DFT results

an extra Ar atom in amorphous Ti35Si22N43, in one cell, at the most stable site, with nearby atoms Ti 2.83, N 2.90, N 2.91, N 3.03, Ti 3.15, N 3.21, Si 3.25, Ti 3.46 Å away, without zero-point energy | r²SCAN (remark: not checked against measurements; a learned potential made the glass) | solution energy at the most stable site per atom, relative to Ar gas 0.85 eV
the gas-phase dissociative ionization e⁻ + TaCl4(NiPr2) → TaCl3(NiPr2)⁺ + Cl + 2 e⁻ | PBE0-D3(BJ)//ωB97X-D3(BJ) (remark: not checked against measurements) | thermodynamic threshold energy at 0 K 9.82 eV
AlHI$_{2}$* on Al-terminated D0₂₃ (tI16) ZrAl$_{3}$(110) | optB88-vdW//rev-vdW-DF2 (remark: the same calculation in rev-vdW-DF2 missed its lab check) | surface binding energy of the adsorbate, E$_{b}$ (negative if bound) -2.51 eV | formation energy (reference species: Al(s), HI(g), H$_{2}$(g)) -4.15 eV
HfSi2 in Cmcm, C49 structure, axes c < a < b, in tension along [010], other stresses relaxed | r²SCAN | energy relative to the unstrained structure at 1% tensile strain 0.8 meV per atom | energy relative to the unstrained structure at 2.5% tensile strain 4.9 meV per atom | energy relative to the unstrained structure at 5% tensile strain 18.8 meV per atom | energy relative to the unstrained structure at 7.5% tensile strain 40.5 meV per atom | energy relative to the unstrained structure at 10% tensile strain 68.9 meV per atom | energy relative to the unstrained structure at 12.5% tensile strain 103.0 meV per atom
CoSi$_{2}$ (cobalt disilicide) in Fm$\bar{3}$m, (210) facet, fluorite structure, relaxed 15.4 Å slab with 1×1 lateral periodicity, cut between planes 0.59 Å apart, silicon-terminated (Si) surface of a slab whose other side ends in Co, cobalt atom lying 1.71 Å under the outermost atom | r²SCAN (remark: r2SCAN probably overstates the clean faces' magnetism) | z − z$_{bulk}$ (z along the outward surface normal) -0.05 Å | magnitude of the lateral shift from the unrelaxed bulk position 0.01 Å | net Bader charge -1.20 e | minimum Co-Si distance 2.248 Å
amorphous multicomponent oxide with In, Ga and Zn cations in a mole ratio of 3:2:1, Ga atom (bonded to 4 O; 2.37 Å from the defect) at an O vacancy holding two H (charge +2; as one H on metal and a hydroxyl; the missing O was bonded to 2 In and 1 Ga; nearest metals In at 2.0 Å, In at 2.1 Å, Ga at 2.8 Å, Ga at 3.0 Å and Ga at 3.4 Å) | r²SCAN (remark: not checked against measurements; a learned potential made the glass; without the cell's charged background, about 0.2 eV higher per unit of positive charge; with the core hole its sign may differ) | initial-state contribution to the Ga 1s binding energy shift from the average over Ga atoms in the defect-free film 0.36 eV | initial-state ΔBE(Ga 1s) vs. the same atom without the defect 0.34 eV
Ba-doped antipolar orthorhombic Pbca Hf$_{0.5}$Zr$_{0.5}$O$_{2}$ with 3.12% Ba on the cation sites and 1.56% charge-compensating O vacancies on the O sites, in-plane lattice fixed to the polar phase's (001) plane at +3% biaxial strain, most stable orientation of this phase, one Zr$_{16}$Hf$_{15}$BaO$_{63}$ special quasirandom structure | PBEsol (remark: not checked against measurements) | relative energy (polar Pca2_1 film = 0) -33.8 meV per formula unit
wurtzite aluminium nitride, nearest-neighbor $\mathrm{Be_{Al}}$–$\mathrm{Si_{Al}}$ pair, global-minimum configuration found for each charge state | HSE06 (remark: not checked against measurements) | lowest principal value of the force dipole tensor at defect charge q = 0 (positive when it dilates the crystal) -11.2 eV | second-largest principal component of the elastic dipole tensor for charge state 0 (positive if the defect expands the lattice) -10.2 eV | elastic dipole tensor, max. principal value (q = 0, > 0 for expansion) -9.4 eV
Pmc21 MgZnO$_{2}$ doped with 2.6×10^21 cm^-3 Nb on Mg sites (12.5% substitution), ordered alloy phase, periodic dopants in the neutral charge state, undoped r2SCAN lattice vectors, spin-orbit effects omitted | HSE06 on r2SCAN geometries (remark: not checked against measurements) | E$_{V}$(doped) − E$_{V}$(undoped) with the host cores aligned -0.154 eV | retained spectral weight at the valence band maximum (VBM) 90 % | Nb contribution to the valence band maximum 0.6 % | doping-induced conduction band edge shift (aligned at the host cores) -0.363 eV | band-unfolding weight of the CBM state 87 % | Nb share of the CB edge 8.7 %
NH$_{3}$* + Cl* → NH$_{2}$* + HCl* over Rh(211) at an Cl precoverage of 5.6 per nm², supercell area of 1.07 nm² | harmonic transition-state theory on rev-vdW-DF2 (remark: this method missed its lab check on clean surfaces' barriers; the layer rearranges into a higher form than its reference, and a lower one may exist) | log10 of the site-normalized forward rate constant in s⁻¹ at unit coverages, 200 °C -3.1 | log10 of the site-normalized forward rate constant in s⁻¹ at unit coverages, 300 °C -0.3 | log10 of the site-normalized forward rate constant in s⁻¹ at unit coverages, 400 °C 1.6 | lg(k$_{rev}$/s⁻¹) at 300 °C, site-normalised, unit coverages 9.0
reaction MoO2(acac)2(g) + 3/4 Al(CH3)3(g) → Mo(s) + 3/4 Al(acac)(CH3)2(g) + 1/2 CH2CCHCCH(g) + 9/2 HCHO(g), acac: acetylacetonate | optB88-vdW//rev-vdW-DF2 (remark: this method missed its lab check, putting depositions too far uphill) | reaction energy (electronic) 7.03 eV | Gibbs free energy change at 200 °C for gaseous reactants and products each at 1 bar 3.54 eV | Gibbs free energy change at 300 °C for gaseous reactants and products each at 1 bar 2.91 eV | Gibbs free energy change at 400 °C for gaseous reactants and products each at 1 bar 2.28 eV
amorphous Ga-Zn-O with Ga:Zn = 5:1, Ga atom (bonded to 5 O at 1.88 to 2.07 Å), undefected host, quenched structure no. 7 | r2SCAN with semicore states (remark: such values missed their lab check; a learned potential made the glass; the sign means little, as η is near 1) | ⁷¹Ga quadrupolar coupling constant C_Q -24.7 MHz